First-principles data

Formula; Space group; System; Theory; Remark; Result
grain boundary diffusion of Zr in bcc Mo along the Σ5(310)[001] symmetric tilt boundary; -; -; RPBE; the same calculation in r2SCAN missed its lab check; E_seg relative to the most stable bulk Mo site (negative = bound) -0.43 eV
alpha-quartz SiO2; P3221, no. 154; phosphorus-vacancy pair (P(Si)–V(Si)), net spin 1 μB at charge 0 and 0 μB at charge -1, in a metastable form at charge 0; HSE06; such values missed their lab check; "full width at half maximum of the emission band at 0 K for electron capture at charge 0 0.84 eV; emission FWHM at 0 K for hole capture in charge state -1 0.52 eV"
alpha-quartz GeO2; P3121; Bi on Ge's site; G0W0 from r2SCAN + r2SCAN relaxation energies; "spin-orbit coupling matters here, and is left out; the host's gap may be too narrow; not converged with the cell's size; not checked against measurements"; "ε(1+/0) − Ev 2.83 eV; ε(0/1−) − Ev 3.36 eV"
a shorted capacitor of wurtzite Al0.67Sc0.33N (0001) between Ti-ended TiN(111) electrodes; -; 8 cation planes thick, ordered alloy with zigzag chains of the rarer cation, rock-salt TiN strained to fit the film, single domain, with Y in place of all the outermost cations at its top interface; r2SCAN+rVV10; "not checked against measurements; the electrode is strained by up to 5.6%; an interface reacted; carriers spilled into the film in r2SCAN+rVV10, so barriers and fields reflect a pinned band edge, not the interface"; "Δ[(φn,top + φn,bottom)/2] between polarization states (up − down) 0.32 eV; top-electrode bias that makes the up and down polarization states degenerate, to first order -0.19 V"
Pca2_1 HfO2 (111) slab in vacuum (3 cation layers); -; polar axis c, with 4 × (O replaced by 2 F) on each face per 45 Å² cell; r2SCAN+rVV10; "not checked against measurements; it may have no barrier to the lower form; only metastable; the k-mesh can miss a band edge"; "ionization energy at the positive polar face 9.56 eV; ionisation energy at the polarisation's negative face 10.20 eV; P+ surface electron affinity 4.32 eV; electron affinity (negative polarization face) 4.96 eV; calculated electronic band gap (counting any surface states) 5.24 eV"
SiHOC(CF3)(CHC(CF3)(O))(a) → SiOC(CF3)(CHC(CF3)(O))(a) + H(a) on iridium(100); -; -; rev-vdW-DF2; "this method missed its lab check; the barrier may be far too high, as the top wasn't joined to the reactant; no saddle, as the path falls straight to the products"; top of the proposed energy profile, referenced to the adsorbed reactant 0.83 eV
amorphous gallium-zinc oxide (1:5 Ga:Zn); -; "O atom (bonded to 4 Zn; 3.85 Å from the defect) at interstitial H (charge -1; as H on metal; nearest metals Zn at 1.6 Å, Zn at 1.7 Å, Zn at 2.7 Å, Zn at 2.9 Å and Zn at 3.0 Å)"; r2SCAN; "not checked against measurements; a learned potential made the glass; usually not the lowest form at this charge; includes a lasting rearrangement of the glass; without the cell's charged background, about 0.2 eV higher per unit of positive charge; with the core hole its sign may differ"; "initial-state O 1s core-level shift (CLS) from the mean O binding energy in the defect-free film -0.47 eV; O 1s binding energy shift without final-state effects, relative to the same atom in the absence of the defect -0.17 eV"
unsupported 12-cation-layer slab model of the (10-10) surface of α-Al2O3 (corundum, R-3c); -; indexed on a 4.8 × 4.8 × 13.0 Å cell, with 2 × (O replaced by 2 F) on each face per 62 Å² cell; LDA on r2SCAN+rVV10 geometries; not checked against measurements; absolute electrostatic potential energy difference between the vacuum regions on either side of the slab 0.00 eV
non-crystalline In2O3; -; "In atom (neighbours O at 2.06, 2.14, 2.26, 2.27, 2.32 and 2.40 Å; nearest metal In at 3.19 Å; 5.8 Å from the defect) at an O vacancy holding one H (charge 0; as H on metal; the missing O was bonded to 4 In; nearest metals In at 2.4 Å, In at 2.5 Å, In at 2.5 Å, In at 2.5 Å and In at 2.6 Å)"; r2SCAN; "a learned potential made the glass; it may ionize in a larger cell; this form is never the stable one in HSE06"; "Ns↑ − Ns↓ in the atom's PAW sphere 0.003 electrons; on-site p spin magnetisation within the PAW radius 0.002 electrons; d-orbital spin population in the atom's PAW sphere 0.000 electrons"
SiO2 on Si0.75Ge0.25(110) strained to Si; -; "O atom (bonded to 2 Si at 1.61 to 1.68 Å with an angle of 140°; 3.3 Å from the defect's centre; 0.8 Å into the amorphous SiO2 from the interface) at a Si dangling bond (backed by three Si, a centre of the Pb family) (charge -1; 0.5 Å into the Si0.75Ge0.25 from the interface) in a stack"; HSE06 ΔSCF; "atoms' shifts narrowly missed their lab check; one small model of the interface"; O 1s core-electron binding energy shift (ΔCEBE), zeroed at the interior average of the amorphous SiO2 film without the defect -1.47 eV
Nb solute atom at a CSL interface of Mo(110) and Ti(0001); -; one solute atom per 1.05 nm², matched at 15:14 surface cells, rotated by 0.4°, Ti strained by 1.4% and -0.6%; r2SCAN; "not checked against measurements; an idealized interface, with no sites tried inside the Ti; the partner has distorted; may depend strongly on the coverage"; segregation energy at the most stable site, relative to a substitutional site in bulk Mo (negative = favorable segregation) -0.03 eV
a-InGaZnO (In:Ga:Zn = 5:1:6); -; "Zn atom (bonded to 4 O; 3.63 Å from the defect) at an O vacancy (charge +2; the missing O was bonded to 2 In and 2 Zn; nearest metals In at 2.2 Å, Zn at 2.5 Å, Zn at 2.5 Å, Zn at 2.9 Å and Zn at 3.2 Å)"; HSE06 on r2SCAN geometries; "such values missed their lab check; a learned potential made the glass; includes a lasting rearrangement of the glass"; QCC C_Q for Zn-67 -21.0 MHz
V_O near the a-ZrO2/a-Al2O3 interface; -; 5.2 Å into the amorphous Al2O3 from interface 1, at a site bonded to 3 Al; TASK; "one site in one model; a nearby site is lower; a lower state of another sort isn't counted; a lower structure may be missing; the same calculation in HSE06 missed its lab check"; effective correlation energy U_eff at charge state +1 -0.05 eV
cubic hafnium carbide (HfC); Fm-3m, no. 225; molybdenum in an interstitial position; optB86b-vdW on r2SCAN geometries; not checked against measurements; solution energy of Mo relative to bulk Mo 9.84 eV
bare Ru(0001); -; "surface Ru atom (bonded to 9 Ru, and to Mo of the adsorbate; 0.1 Å below the adsorbate-free surface's top heavy atom) beside intact adsorbed Mo(NtBu)2(NMe2)2, coverage 0.63 per nm²"; RPBE ΔSCF on r2SCAN+rVV10 geometries; "its lab check passed, but had no case like this; partly dissociated, with a bond stretched by over 18%"; "Ru 3d5/2 core-level binding energy (CLBE, Fermi-level reference, aligned to one measured peak) 279.80 eV; Ru 3d5/2 relative binding energy (substrate line set to zero) -0.19 eV"
OH-terminated anatase TiO2(001) (4.7 terminal OH nm⁻²); -; "surface Ti atom (bonded to 5 O, and to O of the adsorbate; 1.6 Å below the adsorbate-free surface's top heavy atom) beside intact adsorbed EtOH, coverage 0.78 per nm²"; HSE06 ΔSCF on r2SCAN+rVV10 geometries; "the real surface's full reconstruction is left out; its calibration, in a metal, may not carry over; less sure for a transition metal in a compound"; Ti 2p3/2 binding energy (referenced to the vacuum level of the adsorbate-free surface, calibrated to one measured line) 463.86 eV